Calculated properties

Formula  Symmetry  System  Method  Total magnetic moment per atom [μB per atom]
Co1 Ni1 O2  P2/m, #10  +2.4% biaxial (100) strain at constant perpendicular cell length  DFT (PBE)  0.00